compound & symmetry & system & method & remark & result \\
\hline
C & Fd3̄m & substitutional Tc atom, charge +1, spin 1, about Td symmetry, nucleus: C with 4 C at 1.54 Å, 3.57 Å from the atom with the most spin, mean of 6 alike & PBEsol on HSE06 geometries & - & isotropic ¹³C hyperfine coupling constant 0.06 MHz; b(¹³C) (where A∥ = a + 2b) 0.43 MHz; integrated spin magnetization in the atom's Voronoi volume 0.000 electrons \\
4H-SiC & P63mc & Mg on Si's site next to Si on C's site, 4H polytype, charge +1, spin 1/2, on the hexagonal site of Si and the quasi-cubic site of C, about Cs symmetry, nucleus: C with 4 Si at 1.86 to 1.90 Å, 3.44 Å from the atom with the most spin, mean of 2 alike & hybrid DFT (HSE06) & this charge is never the stable one & isotropic ¹³C hyperfine coupling constant 6.86 MHz; b(¹³C) (where A∥ = a + 2b) 2.40 MHz; integrated spin magnetization in the atom's Voronoi volume 0.020 electrons; s-orbital spin population in the atom's PAW sphere 0.001 electrons; p-orbital spin population in the atom's PAW sphere 0.011 electrons \\
w-AlN & - & Mg-on-Al substitution next to a C-on-N substitution, charge 0, spin 1, about Cs symmetry, nucleus: C with 3 Al at 1.95 to 2.03 Å and 1 Mg at 2.24 Å, part of the defect and with the most spin & r2SCAN on HSE06 geometries & the ground state is unsure; in a test radical the isotropic part was over 25% off the all-electron value & isotropic ¹³C hyperfine coupling constant 66.8 MHz; b(¹³C) (where A∥ = a + 2b) -30.0 MHz \\
α-quartz SiO₂ & - & S-on-O substitution next to a C-on-Si substitution, charge -1, spin 1/2, about C1 symmetry, nucleus: C with 3 O at 1.33 to 1.36 Å, part of the defect and with the most spin & PBEsol on HSE06 geometries & a lower, rearranged state exists & isotropic ¹³C hyperfine coupling constant 406 MHz; b(¹³C) (where A∥ = a + 2b) 62.0 MHz; integrated spin magnetization in the atom's Voronoi volume 0.603 electrons \\